First-principles data

We ran r2SCAN+rVV10 on PdBrCl [P3m1] and found that its formation energy is -0.53 eV/atom.

We ran DFT (r2SCAN) on Rb3RhO3 [Cmcm] and found that its formation energy is -1.08 eV/atom.

When AgCuF6 [R-3] is calculated with DFT (r2SCAN), the formation energy is -1.41 eV/atom.

We ran DFT (r2SCAN) on K2FeVF6 [Fm-3m] and found that its formation energy is -2.89 eV/atom.